{"formula": "AlSb3Sr3(001)", "sg": "Cmce", "case": "terminated by Sr over 2 Sr", "xc": "r2SCAN+rVV10", "outer atoms move out from slab middle (Sr) [Å]": -0.01}
{"formula": "α-ZnP2O6", "sg": "C2/c", "case": "Cl on O's site, site 8f at 0.15 0.26 0.19, in the growth that favours it most", "xc": "r2SCAN with HSE06 band edges", "formation energy with Fermi level at valence band top (charge +1) [eV]": -1.91, "formation energy with Fermi level at valence band top (charge 0) [eV]": 3.15, "formation energy with Fermi level at valence band top (charge -1) [eV]": 7.73}
{"formula": "CaGa2P2", "sg": "P63/mmc", "case": "arsenic dopant on a phosphorus site (As_P), under the most favorable growth conditions for the defect", "xc": "r2SCAN with HSE06 band edges", "formation energy with Fermi level at valence band top (charge 0) [eV]": 0.04}
{"formula": "Mn5GeB2", "sg": "I4/mcm", "case": "(101) surface, ending in half a plane of Mn over Mn and B", "xc": "DFT-r2SCAN", "outer atoms move out from slab middle (Mn) [Å]": 0.26}
{"formula": "GeO4Sr2", "sg": "P21/c", "case": "neutral vacancy on the oxygen sublattice (V_O), Wyckoff position 4e at (0.28, 0.52, 0.06), O-rich limit", "xc": "DFT-r2SCAN", "unrelaxed formation energy [eV]": 4.60, "change of net moment [μB]": 0.0}
{"formula": "CaClHO", "sg": "P63mc", "case": "calcium self-interstitial (Ca_i)", "xc": "r2SCAN with HSE06 band edges", "remark": "further charges may be stable", "transition level above valence band (+2/0) [eV]": 4.39, "transition level below conduction band (+2/0) [eV]": 2.50}
{"formula": "C2SeTeZr4(10-10)", "sg": "P-6m2", "case": "terminated by Te (out of Zr2Te) over 2 Zr (out of Zr2Se) and 2 C and, on the other side, terminated by Se (out of Zr2Se) over 2 Zr (out of Zr2Te) and 2 C", "xc": "DFT-r2SCAN", "mean surface energy [J/m²]": 1.61, "mean tensile surface stress averaged over directions [N/m]": 2.0}
{"formula": "LaRh2SiZn(101)", "sg": "P4/nmm", "case": "terminated by RhZn over Si", "xc": "DFT-r2SCAN", "work function [eV]": 4.58}
{"formula": "Sr3ZnPtO6", "sg": "R-3c", "case": "O vacancy", "xc": "DD-RSH-CAM", "remark": "further charges may be stable", "transition level above valence band (+2/+1) [eV]": 1.16, "transition level below conduction band (+2/+1) [eV]": 4.51, "transition level above valence band (+1/0) [eV]": 2.31, "transition level below conduction band (+1/0) [eV]": 3.36}
{"formula": "w-AlN", "case": "scandium–zirconium defect pair (Sc_Al–Zr_Al)", "xc": "PBE0", "binding energy (positive if they attract) (Sc_Al(0) + Zr_Al(+1) → Sc_Al–Zr_Al(+1)) [eV]": 0.01, "binding energy (positive if they attract) (Sc_Al(0) + Zr_Al(0) → Sc_Al–Zr_Al(0)) [eV]": 0.26, "binding energy (positive if they attract) (Sc_Al(0) + Zr_Al(-1) → Sc_Al–Zr_Al(-1)) [eV]": 0.69}
{"formula": "CuO3Ta(001)", "sg": "C2/m", "case": "terminated by half a layer of Cu over O", "xc": "DFT-r2SCAN", "tensile surface stress averaged over directions [N/m]": 1.2}
{"formula": "AsIn4P3(110)", "sg": "P-43m", "case": "terminated by In2P2 over In2AsP, from the bulk band edges", "xc": "DFT-HSE06", "electron affinity [eV]": 4.34}